Computed values

gas-phase dissociation HfBr(NMe2)3 → HfBr(NMe2)2 + NMe2 by r2SCAN-D4//ωB97X-D3(BJ) (remark: not checked against measurements) => bond cleavage energy at 0 K 3.99 eV
t-phase HfO2 (space group P42/nmc) with 6.25 cation% Ti, in-plane cell vectors of the polar phase's (001) plane scaled by -2% biaxial strain, own orientation of lowest energy, one special quasi-random Hf30Ti2O64 cell by HSE06 on r2SCAN+rVV10 geometries (remark: the same calculation in r2SCAN+rVV10 missed its lab check; the tetragonal cell is distorted, and is tetragonal only on average) => energy relative to the polar orthorhombic Pca2_1 film 24.2 meV per formula unit